Simulation summary

Within GGA-PBEsol, NiAlPb (F-43m) is found to have a density of states within about 0.2 eV of the Fermi level of 0.360 states/eV per atom, a mean Fermi velocity of 9.059 10⁵ m/s, a shear modulus (Hill average) of 37.08 GPa, a Young's modulus (Hill average) of 97.99 GPa, an elastic constant C11 of 149.6 GPa and an elastic constant C12 of 62.20 GPa.
Within rMS-RPBEl, NbS2 (R3m) is found to have a density of states within about 0.2 eV of the Fermi level of 0.676 states/eV per atom.
Within LDA, Mg2Pt4B (magnesium platinum boride) (#65) (12 GPa) is found to have a density of states within about 0.2 eV of the Fermi level of 0.289 states/eV per atom.
Within r²SCAN, Mo3V intermetallic (#63) is found to have a density of states within about 0.2 eV of the Fermi level of 0.519 states/eV per atom.